Simulation summary

polar orthorhombic HfO2 (space group Pca2_1) with 12.5% of the cations replaced by In and 12.5% by Ta, stress-free, one quasi-random Hf24In4Ta4O64 cell, uniform polarization reversal with the polar and spacer layers swapping roles by r2SCAN (remark: the same calculation in r2SCAN+rVV10 missed its lab check; real films switch at far lower fields) => intrinsic coercive field from the maximum slope of the switching path, forward 20.0 MV/cm, Ec,int from the path's maximum slope, backward direction 18.3 MV/cm